We ran GGA-PBEsol on an isolated sheet of TiHf₃S₈ (in the unit cell of Hf₃TiSe₈) and found that its conduction band minimum below the vacuum level is 5.6 eV.

When an isolated sheet of Mo₂S₃Se (uniaxial strain of -1.5% parallel to the shortest primitive vector) is calculated with GGA-PBEsol (remark: doubtful), the conduction band minimum below the vacuum level is 3.8 eV.

When an isolated sheet of HgGeS₂ is calculated with GGA-PBE (remark: doubtful), the conduction band minimum below the vacuum level is 5.5 eV.

When a sheet of Ge4S2SeTe is calculated with GGA-PBE, the conduction band minimum below the vacuum level is 3.4 eV.

We ran GGA-PBE on an isolated sheet of Ga₂TeSe (uniaxial strain of +4.5% parallel to the shortest primitive vector) (remark: doubtful) and found that its conduction band minimum below the vacuum level is 4.6 eV.

When an isolated sheet of GeSb₂Se₂Te₂ is calculated with rVV10 (remark: doubtful), the conduction band minimum below the vacuum level is 4.2 eV.

We ran r2SCAN meta-GGA on an isolated sheet of SnSSe and found that its conduction band minimum below the vacuum level is 5.3 eV.

We ran HSE06 hybrid DFT on an isolated sheet of GeSe (germanium monoselenide) and found that its conduction band minimum below the vacuum level is 3.2 eV.

We ran GGA-PBEsol on a sheet of MoSeTe (+1.2% biaxial strain in its plane) (remark: doubtful) and found that its conduction band minimum below the vacuum level is 4.3 eV.

When an isolated sheet of PbBr₂ (lead dibromide) (biaxially strained in plane by +4.8%) is calculated with BLYP, the conduction band minimum below the vacuum level is 4.2 eV.

We ran GGA-PBEsol on a sheet of ScTeCl (+3% biaxial strain in its plane) (remark: doubtful) and found that its conduction band minimum below the vacuum level is 3.8 eV.

We ran GGA-PBE on an isolated sheet of Bi₃SbTe₆ (uniaxial strain of -2.4% parallel to the shortest primitive vector) and found that its conduction band minimum below the vacuum level is 4.4 eV.

When an isolated sheet of WS₂ (tungsten disulphide) is calculated with GGA-PBEsol, the conduction band minimum below the vacuum level is 3.8 eV.

When an isolated sheet of SnPb₂GeS₄ is calculated with HSE06@PBE (remark: doubtful), the conduction band minimum below the vacuum level is 2.4 eV.

When an isolated sheet of In₂Sb₄Te₉ is calculated with RPBE, the conduction band minimum below the vacuum level is 4.5 eV.

When a sheet of WTe2 is calculated with r2SCAN meta-GGA, the conduction band minimum below the vacuum level is 3.7 eV.